First-principles data

## LaCl3(10-10) facet, reaction La* + 3 Cl* + 2 HNMe2(g) → La vacancy + LaCl(NMe2)2(g) + 2 HCl(g) at a top La atom (originally bonded to 8 Cl), 1.96 nm² slab cell
ωB97M-V//r2SCAN+rVV10 results
remark: r2SCAN+rVV10 missed its lab check on which materials etch
overall reaction energy per atom removed: 8.24 eV

## α-PdCl2(110), reaction Pd* + 2 Cl* + 2 PMe3(g) → Pd vacancy + PdCl2(PMe3)2(g) at a top Pd atom (originally bonded to 4 Cl), 1.55 nm² cell
RPBE//r2SCAN+rVV10 results
remark: not checked against measurements
overall reaction energy per atom removed: -1.50 eV

## surface-fluorinated α-Al2O3(0001), 10.2 F nm⁻², reaction Al* + 3 F* + Si(CH3)3(OCH3)(g) → Al vacancy + AlF2(OCH3)(g) + SiF(CH3)3(g) at a top Al atom (originally bonded to 3 F and 3 O), with surface reconstruction, 1.37 nm² surface cell
RPBE//r2SCAN+rVV10 results
remark: r2SCAN+rVV10 missed its lab check on which materials etch; the surface has many rebuilt forms, and lower ones may exist
overall reaction energy per atom removed: 2.68 eV

## SnF4(001) facet, reaction Sn* + 4 F* + 4 Ga(NMe2)3(g) → Sn vacancy + Sn(NMe2)4(g) + 4 GaF(NMe2)2(g) at a top Sn atom (originally bonded to 6 F), 1.65 nm² slab cell
rev-vdW-DF2//r2SCAN+rVV10 results
remark: r2SCAN+rVV10 missed its lab check on which materials etch
overall reaction energy per atom removed: 2.63 eV

## CaF2(111), reaction Ca* + 2 F* + 2 SiBr4(g) → Ca vacancy + CaBr2(g) + 2 SiFBr3(g) at a top Ca atom (originally bonded to 7 F), 1.52 nm² cell
RPBE//r2SCAN+rVV10 results
remark: r2SCAN+rVV10 missed its lab check on which materials etch
overall reaction energy per atom removed: 3.32 eV

## fluorinated anatase TiO2 (101) slab with 10.3 F atoms per square nanometre, reaction Ti* + 4 F* + 3 HCOOH(g) → Ti vacancy + TiF(HCOO)3(g) + 3 HF(g) at a top Ti atom (originally bonded to 4 O and 2 F), 1.16 nm² slab cell
RPBE//r2SCAN+rVV10 results
remark: r2SCAN+rVV10 missed its lab check on which materials etch
overall reaction energy per atom removed: 2.98 eV

## La2O3 bulk [P-3m1], etch reaction 1/2 La2O3(s) + 3 HCl(g) + pyridine(g) → LaCl3(py)(g) + 1.5 H2O(g) (py = pyridine)
rev-vdW-DF2//r2SCAN+rVV10 results
remark: only r2SCAN+rVV10 has a lab check's verdict
overall reaction energy per atom removed: -0.80 eV

## YF3(010) with an extra YF3 formula unit, reaction Y* + 3 F* + 2 Sn(acac)2(g) → YF(acac)2(g) + 2 SnF(acac)(g) at the added Y atom (originally bonded to 6 F), 1.66 nm² slab cell
ωB97M-V//r2SCAN+rVV10 results
remark: r2SCAN+rVV10 missed its lab check on which materials etch
overall reaction energy per atom removed: 1.76 eV

## MgF2 bulk [P42/mnm], etch reaction MgF2(s) + 2 HI(g) → MgI2(g) + 2 HF(g)
ωB97M-V//r2SCAN+rVV10 results
remark: only r2SCAN+rVV10 has a lab check's verdict
overall reaction energy per atom removed: 3.63 eV

## MgO bulk [Fm-3m], etch reaction MgO(s) + 2 HCl(g) + THF(g) → MgCl2(THF)(g) + H2O(g)
RPBE//r2SCAN+rVV10 results
remark: only r2SCAN+rVV10 has a lab check's verdict
overall reaction energy per atom removed: -0.37 eV

## amorphous-state HfOF2, reaction Hf* + 4 F* + Zn(C2H5)2(g) → Hf vacancy + HfF3(C2H5)(g) + ZnF(C2H5)(g) at a top Hf atom (originally bonded to 6 F), 1.39 nm² slab cell
rev-vdW-DF2//r2SCAN+rVV10 results
remark: r2SCAN+rVV10 missed its lab check on which materials etch; one site of one small amorphous model
overall reaction energy per atom removed: 3.26 eV

## ScF3 bulk [Pm-3m], etch reaction ScF3(s) + Hdmae(g) → ScF2(dmae)(g) + HF(g) (dmae = 2-dimethylaminoethoxide)
RPBE//r2SCAN+rVV10 results
remark: only r2SCAN+rVV10 has a lab check's verdict
overall reaction energy per atom removed: 2.34 eV